{"compound": "RuCoSi4", "space_group": "C2/m", "system": "(110) facet, 3.6 Å thick film", "method": "PBE", "WF [eV]": 4.7}
{"compound": "Bi2Se3", "system": "Sb substituting for Se (3-fold site) in a sheet, 4.76% Sb", "method": "PBEsol", "remark": "doubtful", "WF [eV]": 5.6}